r²SCAN+rVV10 predicts that the reaction ZnEt2 → ZnEt* + Et* (dissociative adsorption) on bare Cu(110) surface (surface cell area 1.08 nm²) has a transition-state Bader charge of the reacting Zn atom of 0.55 e and a transition-state Bader charge of the reacting C atom of -0.26 e.

r²SCAN+rVV10 gives the reaction O-ZnMe* + O3 → O-Zn(OOOMe)* (oxidant's insertion; following O-H* + ZnMe2 → O-ZnMe* + CH4; the grafted Zn is bonded to one O of the surface) on α-cristobalite SiO₂(101) with single silanols (one OH per surface Si) at 4.9 per nm² (surface cell area 1.63 nm²) a transition-state Bader charge of the reacting Zn atom of 1.34 e and a transition-state Bader charge of the reacting C atom of -0.11 e.